Calculated properties

At the HSE06 level, LaPtAsO$_{6}$ (space group P312) (with the lattice vectors of LaPtSbO$_{6}$) shows a computed minimum direct energy gap of 3.825 eV.